First-principles data

HSE06@PBE gives GeSi3O8 (C2) (-1.5% uniaxial strain along [010], other dimensions held) a calculated direct gap E_g,dir of 6.754 eV.